Simulation summary

compound; symmetry; case; theory; result
Nb5Te2; I4/mmm; +2% equibiaxial strain in (001), other strain components zero; rev-vdW-DF2; "density of states within about 0.2 eV of the Fermi level 0.883 states/eV per atom; mean in-plane stress, positive in tension 4.886 GPa"
WMo2Pt; Amm2; -; BEEF-vdW; density of states within about 0.2 eV of the Fermi level 0.862 states/eV per atom
Hg3CdS2Se2; R-3m; -; r2SCAN-L; density of states within about 0.2 eV of the Fermi level 0.443 states/eV per atom
PtAuO2; P2/m; -; r²SCAN; density of states within about 0.2 eV of the Fermi level 0.346 states/eV per atom
WPd4; R-3m; -; r²SCAN; "density of states within about 0.2 eV of the Fermi level 1.086 states/eV per atom; shear modulus (Hill average) 32.77 GPa; Young's modulus (Hill average) 93.41 GPa; elastic constant C11 277.7 GPa; elastic constant C12 241.1 GPa; elastic constant C13 121.1 GPa"
HfPt; Pmma; -; GGA-PBEsol; "density of states within about 0.2 eV of the Fermi level 0.822 states/eV per atom; mean Fermi velocity 4.537 10⁵ m/s"
In3GaAs3P; P4/mmm; (001) in-plane biaxial strain of +2.4%; r²SCAN; "density of states within about 0.2 eV of the Fermi level 0.555 states/eV per atom; energy relative to the unstrained cell 12.18 meV/atom; mean in-plane stress, positive in tension 3.605 GPa"
CdTiVO4; Cm; keeping the MnTiVO4 lattice; r²SCAN; "density of states within about 0.2 eV of the Fermi level 0.297 states/eV per atom; spin polarisation near the Fermi level 86.68 %; largest spin moment on one atom 2.223 μB"
Cu3AsS4; P-43m; -2% biaxial strain in the (111) plane; r²SCAN; "density of states within about 0.2 eV of the Fermi level 0.242 states/eV per atom; energy relative to the unstrained cell 7.520 meV/atom; mean in-plane stress, positive in tension -3.244 GPa"
ZrNi2In3; P6/mmm; -; SCAN; density of states within about 0.2 eV of the Fermi level 0.491 states/eV per atom
NiTlSe; C2/m; on the lattice of PtTlSe; GGA-PBEsol; density of states within about 0.2 eV of the Fermi level 0.365 states/eV per atom
CaCu; Pm-3m; -; HSE; "density of states within about 0.2 eV of the Fermi level 0.744 states/eV per atom; mean Fermi velocity 6.324 10⁵ m/s; shear modulus (Hill average) 17.55 GPa; Young's modulus (Hill average) 45.03 GPa; elastic constant C11 60.17 GPa; elastic constant C12 21.80 GPa"
Ir2Ga2Sn; P-3m1; -; DFT-LDA; density of states within about 0.2 eV of the Fermi level 0.511 states/eV per atom
Nb5Ag3; Cmm2; -; HSE; density of states within about 0.2 eV of the Fermi level 0.675 states/eV per atom
BaLaPd2P2; P-3m1; (0001) in-plane biaxial strain of -1.2%; SG4; "density of states within about 0.2 eV of the Fermi level 0.262 states/eV per atom; energy relative to the unstrained cell 4.478 meV/atom; mean in-plane stress, positive in tension -2.723 GPa"
IrGe; Pnma; -; r²SCAN; density of states within about 0.2 eV of the Fermi level 0.523 states/eV per atom